Simulation summary

YNiSi (P-6m2) by DFT-r2SCAN (remark: doubtful: it relaxed to a cell whose proportions differ from the given one's by over 8%) => resistivity times mean free path, ρλ (mean over directions) 9.297 10⁻¹⁶ Ω m², resistivity times mean free path, ρλ (in the basal plane) 7.860 10⁻¹⁶ Ω m², resistivity times mean free path, ρλ (along c) 14.65 10⁻¹⁶ Ω m², Poisson's ratio (Hill average) 0.323, longitudinal speed of sound in a polycrystal 5.680 km/s, transverse speed of sound in a polycrystal 2.905 km/s
TaRhCu4 (F-43m) by DFT-PBEsol => resistivity times mean free path, ρλ (mean over directions) 30.16 10⁻¹⁶ Ω m², Poisson's ratio (Hill average) 0.317, longitudinal speed of sound in a polycrystal 5.353 km/s, transverse speed of sound in a polycrystal 2.773 km/s, elastic Debye temperature 399.0 K
TiVGe (I4/mmm) by DFT-PBEsol => resistivity times mean free path, ρλ (mean over directions) 13.66 10⁻¹⁶ Ω m², resistivity times mean free path, ρλ (in the basal plane) 12.84 10⁻¹⁶ Ω m², resistivity times mean free path, ρλ (along c) 15.67 10⁻¹⁶ Ω m², energy relative to the P4/nmm structure 1.74 meV/atom, Poisson's ratio (Hill average) 0.325
SrZnIn2Sn (I4mm) by DFT-PBEsol (remark: doubtful) => resistivity times mean free path, ρλ (mean over directions) 28.26 10⁻¹⁶ Ω m², resistivity times mean free path, ρλ (in the basal plane) 23.49 10⁻¹⁶ Ω m², resistivity times mean free path, ρλ (along c) 47.54 10⁻¹⁶ Ω m²